DFT results

Calculations on CaAg2Sn2Cl8 in Pnn2 (carriers: holes) with HSE06 with spin-orbit coupling where it matters, averaged at 300 K, over all directions yield an avg. mh* at the HSE06 level of 0.60 mₑ.
Calculations on Tl3AsSe3 in R3m with r2SCAN+rVV10 yield a G-modulus of 8 GPa and an elastic modulus of 21 GPa.
With r2SCAN+U, we obtain for ordered Ba2.5Sr0.5Fe2O6 in Cmmm a G-modulus of 51 GPa and an elastic modulus of 132 GPa.
Calculations on KRhGeSeS3 in R-3 with r2SCAN yield a calculated density of 3.50 g/cm^3, an energy above the lowest-energy combination of other phases of 29 meV atom⁻¹ and a cohesive energy of 3.83 eV atom⁻¹.
Calculations on TlSr2RuO6 in P21/c with r2SCAN yield a net magnetization of 0.00 μ_B/atom.
Calculations on Cr3Fe in P4/mmm with r2SCAN (remark: the magnetic order is undecided) yield a net magnetization of 0.50 μ_B/atom.
With HSE06, we obtain for Pb3ZrO8 in P2/c a formation enthalpy of -1.44 eV atom⁻¹.
With r2SCAN, we obtain for Mg6Zn7InTe7Se7 (10-11) in R3 (remark: may be polar) a surface energy σ of 0.49 J/m^2.
Calculations on NiSnF8 in C2/m with r2SCAN+rVV10 yield a G-modulus of 21 GPa and an elastic modulus of 53 GPa.
With r2SCAN, we obtain for Co3Zn4 in P-3m1 a cell volume per atom of 12.5 A^3/atom.
Calculations on ordered ZrIn0.25Ga2.75 in I4/mmm with r2SCAN yield a calculated density of 7.36 g/cm^3, an energy above the lowest-energy combination of other phases of 61 meV atom⁻¹, a cohesive energy of 3.97 eV atom⁻¹ and a density of states at the Fermi energy of 0.37 per eV per atom.
Calculations on ThNi2Ir3 (21-30) in P6/mmm (no spin) with r2SCAN yield a surface energy σ of 2.43 J/m^2.